DFT results

- rhombohedral K4NpPu3O8 in R-3m: r²SCAN+U n(Pu 6d) per atom summed over filled states 1.2, occupied Pu 6d band center relative to the valence band maximum -4.63 eV, n(Pu 5f) per atom summed over filled states 5.3, occupied Pu 5f band center relative to the valence band maximum -1.12 eV, n(O 2p) per atom summed over filled states 4.9, occupied O 2p band center relative to the valence band maximum -4.24 eV